With r2SCAN, we obtain for AgSn2InTe4 [Cmmm] a calculated energy band gap of 0.0 eV. In experiments on unstrained MnCo2Ge (Fm-3m), the saturation moment per atom is 1.28 μB. Calculations on the manganese cobalt germanide MnCo₂Ge [No. 225] ((111) in-plane biaxial strain of -1%) with LDA yield a magnetic moment per atom of 1.3 μ_B/atom. Calculations on MnFe₆Co intermetallic [No. 123] (+0.75% axial strain in the [001] direction) with PBEsol yield an a-axis length of 3.929 Å, a unit-cell parameter c of 5.626 Å, a mass density of 8.584 g/cm³, a ⟨dNN⟩ of 2.414 Å, a shortest Co nearest-neighbour distance of 2.421 Å and a longest center-to-vertex distance in the Co coordination polyhedron of 2.421 Å. With HSE06, we obtain for ScRhSnAl₄ intermetallic [No. 123] ((100) in-plane biaxial strain of -1%) a V/N of 18 Å³ per atom. Calculations on Ba₆Tc₂N₆O [No. 148] with PBEsol yield a bulk modulus K of 57 GPa. With r2SCAN+D3(BJ), we obtain for C7H5P [Pc] a V/N of 12 Å³ per atom. Calculations on BaCaMn4Bi4 [Pm] with PBEsol (remark: not the ground state) yield a V/N of 25 Å³ per atom. With PBEsol, we obtain for In4AlP2Sb3 [C2] (+5.4% shear strain between [001] and [010]) (remark: doubtful: the gap is so narrow that the bands may be inverted) an electron effective mass m* of 0.03 mₑ. Calculations on Li₄HF₃ [No. 221] with PET-MAD-S 1.6+D3(BJ) (machine-learned potential) yield a bulk modulus K of 68 GPa. With LDA, we obtain for Mn₆NiBi₂ intermetallic [No. 189] (remark: doubtful: it relaxed to a cell whose proportions differ from the given one's by over 8%) a V/N of 15 Å³ per atom. Calculations on HgCdSSe [No. 8] with HSE06 yield a calculated minimum direct energy gap of 0.915 eV. Calculations on the rhodium cobalt oxide RhCo₃O [No. 221] with PBEsol yield a magnetic moment per atom of 1.1 μ_B/atom.